Sn3Te4 (space group R-3m) was studied in r²SCAN+rVV10, where its density of states within about 0.2 eV of the Fermi energy equals 0.504 states/eV per atom. Mn5Ge (space group P-3m1, #164) was studied in optPBE-vdW (remark: doubtful), where its magnetic moment equals 0.50 Bohr magnetons per atom. Within r²SCAN, Al2Ru (space group I4/mmm, #139) is found to have a heat of formation of -0.75 eV/atom. NiCoGeSi (space group Pmn2_1, #31) was studied in PET-OMat-S (machine-learned potential), where its bulk modulus equals 161 GPa. strontium digallide (space group P6/mmm, #191) (on the lattice of LaGa2) was studied in GGA-PBEsol, where its 300 K lattice-scattering resistivity in the basal plane equals 40.08 uOhm cm, its ρ_c (phonon-limited, 300 K) equals 60.81 uOhm cm, its electron-phonon mass enhancement parameter λ equals 0.510 and its 300 K electron mean free path equals 4.502 nm. As measured, unstrained PdO (P42/mmc) has a band gap of 1.0 eV. Within HSE, palladinite (palladous oxide) (+3% uniaxial strain along [001]) is found to have a computed E_g of 0.83 eV. SnTiS2Se2 (space group Pm, #6) was studied in HSE06+D3(BJ), where its heat of formation equals -0.90 eV/atom. Li3MoO3F3 (space group R3) (+2% biaxial strain in the (0001) plane) was studied in GGA-PBEsol, where its static ε_r equals 11.8. PbCaK2Br6 (space group R3, #146) was studied in GGA-PBEsol, where its heat of formation equals -1.71 eV/atom. Within r²SCAN, ordered Al0.25Ga0.75S (space group C2, #5) is found to have a V/N of 21.1 Å^3/atom. Ba2HfPdO6 (space group Fm-3m) was studied in GGA-PBEsol, where its Poisson's ratio ν_H in the Hill approximation equals 0.252, its longitudinal acoustic velocity (polycrystalline average) equals 6.128 km s⁻¹, its speed of sound (shear waves, polycrystal) equals 3.529 km s⁻¹ and its Θ_D (elastic) equals 492.4 K. AlAgGeSe3S (space group P1, #1) was studied in r²SCAN, where its electron effective mass equals 0.24 m₀.